First-principles data

We ran r²SCAN+rVV10 on the reaction MoCl5 → MoCl4* + Cl* at a full inhibitor layer of 2,2,6,6-tetramethyl-3,5-heptanedione (enol) (bound by Hthd → C11H19O2* + ½ H2; 1.7 per nm²), less one molecule per cell, on TiN(100) (clean surface) (A = 1.78 nm² per cell) (remark: not checked against measurements; its electronic state is in doubt) and found that its transition-state energy relative to the separated reactants is -5.83 eV, its ΔE‡ (from the adsorbed state) is 0.88 eV, its change in transition-state energy due to the inhibitor (inhibited − uninhibited, most favorable site on each) is -0.20 eV and its reaction energy to the adsorbed products, relative to the separated reactants is -6.62 eV. We ran r²SCAN+rVV10 on the reaction HfCp2Cl2 → Hf(C5H5)2Cl* + Cl* (HfCp2Cl2 = dichlorobis(cyclopentadienyl)hafnium) on clean distorted cubic-phase TaN(100) (A = 1.54 nm² per cell) (remark: not checked against measurements; a structure isn't fully relaxed; the ideal slab's distortion is peculiar to this cell) and found that its reaction energy to the adsorbed products, relative to the separated reactants is -2.93 eV. We ran optB88-vdW//r²SCAN+rVV10 on the reaction O-H* + RuO4 → O-RuO3(OH)* at a full inhibitor layer of (dimethylamino)dimethyl(octyl)silane (bound by SiMe2(nOct)(NMe2) + H* → SiC10H23* + C2H7N; 2.8 per nm²) on amorphous SiO2 surface bearing 4.1 OH groups per nm² (A = 1.45 nm² per cell) (remark: not checked against measurements; an unconfirmed saddle; one patch of a glass that a learned potential made; the slab has a lower form) and found that its transition-state energy relative to the separated reactants is 1.24 eV, its ΔE‡ (from the adsorbed state) is 1.92 eV and its change in transition-state energy due to the inhibitor (inhibited − uninhibited, most favorable site on each) is 0.71 eV. We ran transition-state theory on rev-vdW-DF2//r²SCAN+rVV10 on the reaction O-H* + RuCp2 → O-Ru(C5H5)* + CpH (RuCp2 = bis(cyclopentadienyl)ruthenium) on hydroxylated monoclinic HfO2(-111) slab with a terminal OH density of 2.3 nm⁻² and a bridging OH density of 2.3 nm⁻² (1.31 nm² supercell, gas pressure 10 Pa) (remark: this method missed its lab check on sticking probabilities; an upper limit; the reference surface relaxed to a lower form) and found that its base-10 logarithm of the per-site net rate in s⁻¹ at 150 °C, assuming no competing reactions is -14.6, its base-10 logarithm of the per-site net rate in s⁻¹ at 250 °C, assuming no competing reactions is -11.9, its base-10 logarithm of the per-site net rate in s⁻¹ at 350 °C, assuming no competing reactions is -10.0 and its base-10 logarithm of the per-site net rate in s⁻¹ at 450 °C, assuming no competing reactions is -8.6. We ran rev-vdW-DF2//r²SCAN+rVV10 on MoO2Cl2 adsorbed on a full inhibitor layer of butanethiol (bound by BuSH → C4H9S* + ½ H2; 5.0 per nm²), less one molecule per cell, on Mo(110) with a (2×1) array of threefold-coordinated O adatoms at a coverage of 0.5 ML (A = 1.82 nm² per cell) (remark: not checked against measurements; the reference layer relaxed to a lower form) and found that its molecular ΔE_ads (negative for binding) is -0.56 eV. We ran transition-state theory on r²SCAN+rVV10 on the reaction Ru(tmm)(CO)3 → C7H5O3Ru* + H* (by C-H scission; Ru(tmm)(CO)3 = tricarbonyl(trimethylenemethane)ruthenium) at a full inhibitor layer of octylphosphonic acid (bound by OctPO3H2 → PC8H18O3* + ½ H2; 5.7 per nm²), less one molecule per cell, on pristine Ru(0001) (1.57 nm² supercell, gas pressure 10 Pa) (remark: not checked against measurements; from a constrained structure, not a true saddle; the reference layer relaxed to a lower form; with estimated vibrations) and found that its Arrhenius activation energy of the reaction from the adsorbed state at 250 °C is 3.32 eV, its log10 of the prefactor of the reaction from the adsorbed state in s⁻¹ at 250 °C is 12.5, its log10 of the first-order rate constant for reaction of the adsorbed species, in s⁻¹, at 250 °C is -19.6 and its log10 of the reactive uptake coefficient at 250 °C is -32.6. When the reaction HfCl4 → HfCl3* + Cl* at a full inhibitor layer of benzoic acid (bound by PhCOOH → C7H5O2* + ½ H2; 2.0 per nm²), less one molecule per cell, on pristine W(110) (A = 1.48 nm² per cell) is calculated with optB88-vdW//r²SCAN+rVV10 (remark: not checked against measurements), the transition-state energy relative to the separated reactants is -2.75 eV, the ΔE‡ (from the adsorbed state) is 0.42 eV, the change in transition-state energy due to the inhibitor (inhibited − uninhibited, most favorable site on each) is -0.31 eV and the reaction energy to the adsorbed products, relative to the separated reactants is -2.77 eV. We ran transition-state theory on HSE06-D3(BJ)//r²SCAN+rVV10 on the reaction O-H* + TiCl4 → O-TiCl3* + HCl at a full inhibitor layer of (dimethylamino)trimethylsilane (bound by SiMe3(NMe2) + H* → SiC3H9* + C2H7N; 3.4 per nm²), less one molecule per cell, on amorphous TiO2 surface bearing 4.1 OH groups per nm² (1.46 nm² supercell, gas pressure 10 Pa) (remark: not checked against measurements; one patch of a glass that a learned potential made; with estimated vibrations) and found that its Arrhenius activation energy of the reaction from the adsorbed state at 250 °C is 0.82 eV, its log10 of the first-order rate constant for reaction of the adsorbed species, in s⁻¹, at 250 °C is 5.2, its log10 of the reverse rate constant in s⁻¹ at 250 °C is 6.0, its log10 of the rate coefficient for desorption of the gaseous product in s⁻¹ at 250 °C is 12.7 and its log10 of the reactive uptake coefficient at 250 °C is -1.0. When the reaction Hf(MeCp)2Me(OMe) → C14H19HfO* + H* (by C-H scission; Hf(MeCp)2Me(OMe) = methoxo(methyl)bis(methylcyclopentadienyl)hafnium) on pristine Pt(111) (A = 1.07 nm² per cell) is calculated with r²SCAN+rVV10 (remark: not checked against measurements; its electronic state is in doubt), the reaction energy to the adsorbed products, relative to the separated reactants is -2.42 eV. When the initial uptake of MoOCl4 with no inhibitor on TiN(111), with a full layer of NH in the places of the next N versus amorphous SiO2 with 4.1 OH per nm² (partial pressure of the precursor: 10 Pa) is calculated with transition-state theory on rev-vdW-DF2//r²SCAN+rVV10 (no better than guessing on published processes) (remark: this method missed its lab check on sticking probabilities; first steps on ideal surfaces, not a film's selectivity; one patch of a glass that a learned potential made; the slab has a lower form; this approach missed its lab check on selectivity; uptake on NH-covered TiN may be too high), the log10 of the uptake rate on NH-covered TiN over that on SiO2 at 250 °C is 2.3 and the log10 of the uptake rate on NH-covered TiN over that on SiO2 at 400 °C is 2.9. When the reaction [C2H5O]* + Ru(tmm)(CO)3 → [C2H5O]Ru(tmm)(CO)2* + CO (Ru(tmm)(CO)3 = tricarbonyl(trimethylenemethane)ruthenium) at a full inhibitor layer of ethanol (bound by EtOH + OH* → C2H5O* + H2O; 4.5 per nm²) on hydroxylated monoclinic ZrO2(-111), with 4.5 bridging OH per nm² (1.33 nm² cell) is calculated with ωB97M-V//r²SCAN+rVV10 (remark: not checked against measurements; an unconfirmed saddle), the transition-state energy relative to the separated reactants is 1.57 eV and the ΔE‡ (from the adsorbed state) is 2.19 eV. We ran r²SCAN+rVV10 on the reaction C4H10O3P* + H2O → BuPO3H2 + OH* at a full inhibitor layer of butylphosphonic acid (bound by BuPO3H2 + H* → PC4H10O3* + H2; 5.1 per nm²) on H-passivated Si(100)-2×1 with each dimer atom bonded to one H (A = 1.18 nm² per cell) and found that its H–O separation at the saddle point for the bond that forms is 1.06 Å, its O–Si separation at the saddle point for the bond that forms is 1.71 Å, its d_TS(O–H) of the bond cleaved in the reaction is 1.40 Å, its d_TS(O–Si) of the bond cleaved in the reaction is 2.56 Å, its lower bound on the imaginary frequency of the transition state is 66 cm^-1 and its zero-point energy difference between the transition state and the separated reactants is 0.04 eV. When (2,4-dimethylpentadienyl)(ethylcyclopentadienyl)ruthenium adsorbed on a full inhibitor layer of aniline (bound by aniline → C6H6N* + ½ H2; 5.4 per nm²) on bare Cu(111) (1.48 nm² cell, gas at 10 Pa) is calculated with transition-state theory on optB88-vdW//r²SCAN+rVV10 (remark: not checked against measurements; with estimated vibrations), the log10 of the fractional coverage of physisorbed or chemisorbed intact molecules in equilibrium with the gas at 250 °C, not counting reactions is -9.5. We ran r²SCAN+rVV10 on bis(ethylcyclopentadienyl)ruthenium adsorbed on a full inhibitor layer of aniline (bound by aniline + OH* → C6H6N* + H2O; 2.7 per nm²) on Mo native oxide, modeled as a-MoO3 with 4.1 OH/nm² (A = 1.46 nm² per cell) (remark: not checked against measurements; one patch of a glass that a learned potential made) and found that its molecular ΔE_ads (negative for binding) is -0.94 eV. We ran transition-state theory on optB88-vdW//r²SCAN+rVV10 on the reaction [C2H5O]* + MoCl5 → Cl* + [C2H5O]MoCl4 at a full inhibitor layer of ethanol (bound by EtOH → C2H5O* + H*; 5.1 per nm²) on clean C54-TiSi2(001) (1.57 nm² supercell, gas pressure 10 Pa) (remark: not checked against measurements; an unconfirmed saddle; the adsorbed precursor is ionized, so this holds only at about one per cell; the slab has a lower form; with estimated vibrations) and found that its Arrhenius activation energy of the reaction from the adsorbed state at 400 °C is 0.82 eV and its log10 of the first-order rate constant for reaction of the adsorbed species, in s⁻¹, at 400 °C is 4.5. We ran transition-state theory on optB88-vdW//r²SCAN+rVV10 on the reaction O-H* + Ru(EtCp)2 → O-Ru(EtCp)* + EtCpH (Ru(EtCp)2 = bis(ethylcyclopentadienyl)ruthenium) at a full inhibitor layer of pyridine (bound by pyridine → pyridine*; 1.9 per nm²) on OH-terminated disordered RuO2 layer on Ru(0001) at 3.8 OH/nm², modelling native ruthenium oxide (1.57 nm² supercell, gas pressure 10 Pa) (remark: not checked against measurements; an unconfirmed saddle; its electronic state is in doubt; one patch of a glass that a learned potential made; the reference layer relaxed to a lower form; with estimated vibrations) and found that its log10 of the first-order rate constant for reaction of the adsorbed species, in s⁻¹, at 250 °C is -3.7. We ran r²SCAN+rVV10 on the reaction O-[C6H11]* + Ru(EtCp)2 → O-Ru(EtCp)* + [C6H11]EtCp* (Ru(EtCp)2 = bis(ethylcyclopentadienyl)ruthenium) at a full inhibitor layer of 3-hexyne (bound by hexyne + H* → C6H11*; 2.8 per nm²), less one molecule per cell, on wurtzite-type CoO(0001) surface with a bridging OH coverage of 5.7 nm⁻² (model of the native oxide of Co) (A = 1.40 nm² per cell) (remark: an unconfirmed saddle) and found that its Bader charge of the reacting O atom at the transition state is -1.24 e and its Bader charge of the reacting Ru atom at the transition state is 0.73 e. We ran transition-state theory on rev-vdW-DF2//r²SCAN+rVV10 on tetrakis(dimethylamido)hafnium adsorbed on a full inhibitor layer of 1,2-ethanedithiol (bound by ethanedithiol + NH2* → C2H5S2* + NH3; 3.4 per nm²), less one molecule per cell, on amorphous Si3N4, surface groups: 4.3 NH2/nm² + 4.3 NH/nm² (1.16 nm² supercell, gas pressure 10 Pa) (remark: not checked against measurements; one patch of a glass that a learned potential made; the reference layer relaxed to a lower form; the slab has a lower form; with estimated vibrations) and found that its log10 of the fractional coverage of physisorbed or chemisorbed intact molecules in equilibrium with the gas at 250 °C, not counting reactions is -9.4. When the reaction O-H* + MoO2Br2 → O-MoO2Br* + HBr at a full inhibitor layer of aniline (bound by aniline + OH* → C6H6N* + H2O; 4.5 per nm²) on amorphous Al2O3 surface bearing 7.2 OH groups per nm² (1.11 nm² supercell, gas pressure 10 Pa) is calculated with transition-state theory on HSE06-D3(BJ)//r²SCAN+rVV10 (remark: not checked against measurements; from a constrained structure, not a true saddle; one patch of a glass that a learned potential made; the slab has a lower form; the top may be a constrained point on the way into the layer; with estimated vibrations), the log10 of the first-order rate constant for reaction of the adsorbed species, in s⁻¹, at 400 °C is 0.7.